crystal	symmetry	functional	result
Sr2LaSb2	P-3m1	r²SCAN+rVV10	occupied Sb 5p band centre relative to EF -2.45 eV
BaSr3In3	R-3m	r²SCAN	L* value 71; a* 7; CIELAB b* -13; metric chroma C*ab 14